Simulation summary

Crystal & Symmetry & Method & Remark & Result \\
\hline
Mg2CdZnSe4 & P-42m & r²SCAN & - & directional harmonic mean hole mass ⟨1/mh*⟩⁻¹ 0.417 m_e \\
monoclinic Sc4O4IBr3 & Cm, No. 8 & r2SCAN+D3(BJ) & doubtful & directional harmonic mean hole mass ⟨1/mh*⟩⁻¹ 0.751 m_e \\
rhombohedral NaIn2BiI6 & R3, No. 146 & AM05 & - & directional harmonic mean hole mass ⟨1/mh*⟩⁻¹ 2.249 m_e; GH 2.36 GPa; Hill Young's modulus EH 6.70 GPa; elastic constant C11 21.23 GPa; elastic constant C12 17.29 GPa \\
rhombohedral Cs3SbTe3 & R3m, No. 160 & MGGAC & doubtful & directional harmonic mean hole mass ⟨1/mh*⟩⁻¹ 1.222 m_e \\
orthorhombic Al5BiAs2Se3 & Pmm2, No. 25 & r²SCAN & - & directional harmonic mean hole mass ⟨1/mh*⟩⁻¹ 0.258 m_e; mixing energy relative to Al5As3Se3 and Al5Bi3Se3 in the Pmm2 structure 19.70 meV atom⁻¹ \\
triclinic AgAlSnTeS3 & P1, No. 1 & GGA-PBEsol & doubtful & directional harmonic mean hole mass ⟨1/mh*⟩⁻¹ 1.028 m_e \\
orthorhombic ScCuSnS3 & Ama2, No. 40 & GGA-PBEsol & - & directional harmonic mean hole mass ⟨1/mh*⟩⁻¹ 0.519 m_e; GH 21.80 GPa; Hill Young's modulus EH 57.01 GPa; VRH Poisson's ratio 0.307; longitudinal wave speed cL in a polycrystal 4.058 km/s \\
rhombohedral La3Au3Bi2SbH3 & R3, No. 146 & DFT-LDA & doubtful: the gap is so narrow that the bands may be inverted & directional harmonic mean hole mass ⟨1/mh*⟩⁻¹ 0.119 m_e \\
rhombohedral Cs2InBiI6 & R-3, No. 148 & GGA-PBEsol & - & directional harmonic mean hole mass ⟨1/mh*⟩⁻¹ 0.057 m_e \\
Ga2Al2PSbAs2 & Fmm2 & DFT-LDA & - & directional harmonic mean hole mass ⟨1/mh*⟩⁻¹ 0.171 m_e; mixing energy relative to Ga2Al2PAs3 and Ga2Al2PSb3 in the Fmm2 structure 8.891 meV atom⁻¹ \\
tetragonal BeNaAgSiSe4 & I-4, No. 82 & DFT-LDA & doubtful & directional harmonic mean hole mass ⟨1/mh*⟩⁻¹ 1.089 m_e \\
monoclinic CsO2Cl & C2/c, No. 15 & GGA-PBEsol & - & directional harmonic mean hole mass ⟨1/mh*⟩⁻¹ 3.299 m_e \\
MgZnSi2Sb2P2 & C2 & GGA-PBEsol & - & directional harmonic mean hole mass ⟨1/mh*⟩⁻¹ 0.196 m_e; GH 30.60 GPa; Hill Young's modulus EH 78.88 GPa; maximum phonon frequency at Γ (simulation cell) 435.1 1/cm; mixing energy relative to MgZnSi2P4 and MgZnSi2Sb4 in the I-4 structure 52.16 meV atom⁻¹; VRH Poisson's ratio 0.289 \\
orthorhombic MgHgS2 & Pmn21, No. 31 & GGA-PBEsol & - & directional harmonic mean hole mass ⟨1/mh*⟩⁻¹ 0.854 m_e; GH 18.28 GPa; Hill Young's modulus EH 49.54 GPa; VRH Poisson's ratio 0.355; longitudinal wave speed cL in a polycrystal 3.857 km/s \\
rhombohedral Zn5SSe3Te & R3m, No. 160 & PBEsol+U & - & directional harmonic mean hole mass ⟨1/mh*⟩⁻¹ 0.304 m_e \\
tetragonal PbMg4SeTe4 & I4/mmm, No. 139 & GGA-PBEsol & - & directional harmonic mean hole mass ⟨1/mh*⟩⁻¹ 0.307 m_e; GH 30.88 GPa; Hill Young's modulus EH 76.93 GPa; elastic constant C11 90.20 GPa; elastic constant C12 38.40 GPa \\
triclinic Be2Al2Si2P5N & P1, No. 1 & r²SCAN & - & directional harmonic mean hole mass ⟨1/mh*⟩⁻¹ 0.530 m_e; maximum phonon frequency at Γ (simulation cell) 672.5 1/cm; mixing energy relative to BeAlSiN3 and BeAlSiP3 in the Cc structure 157.3 meV atom⁻¹ \\
monoclinic BaBi2S3O3 & Cm, No. 8 & r2SCAN+D3(BJ) & doubtful & directional harmonic mean hole mass ⟨1/mh*⟩⁻¹ 2.024 m_e \\
monoclinic BiRhCl6 & C2, No. 5 & rVV10 & doubtful & directional harmonic mean hole mass ⟨1/mh*⟩⁻¹ 3.102 m_e \\
monoclinic Hg2MgZn3S4Se2 & Pm, No. 6 & r²SCAN & - & directional harmonic mean hole mass ⟨1/mh*⟩⁻¹ 0.304 m_e; maximum phonon frequency at Γ (simulation cell) 349.5 1/cm; mixing energy relative to HgZn2S2Se and HgMg2S2Se in the R3m structure 5.035 meV atom⁻¹ \\
Ba4PbO5 & I4 & GGA-PBEsol & doubtful & directional harmonic mean hole mass ⟨1/mh*⟩⁻¹ 1.204 m_e \\
tetragonal KNa2AsO4 & I-42m, No. 121 & GGA-PBEsol & doubtful & directional harmonic mean hole mass ⟨1/mh*⟩⁻¹ 4.255 m_e \\
cubic Be4IrAl & F-43m, No. 216 & MS-B86bl & - & directional harmonic mean hole mass ⟨1/mh*⟩⁻¹ 0.272 m_e \\
monoclinic Ag2In2TeS3 & C2, No. 5 & r²SCAN & - & directional harmonic mean hole mass ⟨1/mh*⟩⁻¹ 0.292 m_e \\
monoclinic GaAlB2As4 & Cm, No. 8 & TASK & - & directional harmonic mean hole mass ⟨1/mh*⟩⁻¹ 0.204 m_e \\
tetragonal Cs2AuH5 & I4mm, No. 107 & r²SCAN & - & directional harmonic mean hole mass ⟨1/mh*⟩⁻¹ 1.496 m_e \\
rhombohedral PbGe3Si2N8 & R3m, No. 160 & GGA-PBEsol & doubtful & directional harmonic mean hole mass ⟨1/mh*⟩⁻¹ 1.801 m_e \\
Ca2LaAgF8 & I4/mmm & GGA-PBEsol & doubtful & directional harmonic mean hole mass ⟨1/mh*⟩⁻¹ 6.572 m_e \\
Sn3GeSe8 & C2 & WC & - & directional harmonic mean hole mass ⟨1/mh*⟩⁻¹ 0.341 m_e; mixing energy relative to GeSe2 and SnSe2 in the I-42d structure 0.337 meV atom⁻¹ \\
cubic ScPdP & F-43m, No. 216 & GGA-PBEsol & - & directional harmonic mean hole mass ⟨1/mh*⟩⁻¹ 0.244 m_e; GH 43.75 GPa; Hill Young's modulus EH 118.1 GPa; elastic constant C11 164.9 GPa; elastic constant C12 114.4 GPa \\
cubic FrKTiCl6 & F-43m, No. 216 & r²SCAN & doubtful & directional harmonic mean hole mass ⟨1/mh*⟩⁻¹ 2.000 m_e \\
SrLaNS & R3m & WC & - & directional harmonic mean hole mass ⟨1/mh*⟩⁻¹ 1.110 m_e \\